r²SCAN+rVV10 gives MgK2GeO4 in Pca2_1, no. 29 an atomic volume of 15.1 Å³ per atom.
HSE06 predicts that Sn2Ba3O6 in R3c, no. 161 has a magnetization M of 0.00 μB per atom.
PBEsol gives Ga3Zn in Pm-3m, no. 221 an enthalpy of formation of 0.04 eV atom⁻¹.
AMSET without the carriers' screening of phonons (r²SCAN's bands fitted to HSE06's, with spin-orbit coupling) gives CdMgSb4 in F222, no. 22 (temperature: 900, bands: hse06, carriers: electrons, doping: 19) a ratio of POP to total scattering rate for electrons in the pristine crystal at T = 900 K of 77 %, an inverse electron lifetime due to polar phonons in the impurity-free crystal at 900 K of 54.9 per ps, an AMSET n-type conductivity at 900 K for n = 10¹⁹ cm⁻³ of 150 S/cm and a Seebeck coefficient calculated with AMSET at 900 K and an electron concentration of 10¹⁹ cm⁻³ of -306 uV/K.